single Hf impurity on a subsurface Co site 4.0 Å deep in ferromagnetic Co(0001) by r²SCAN+rVV10 on rescaled rev-vdW-DF2 geometries (remark: the same calculation in rev-vdW-DF2 missed its lab check on pure metals) -> substitution energy of Hf for Co relative to solid Hf and ferromagnetic bulk Co 0.39 eV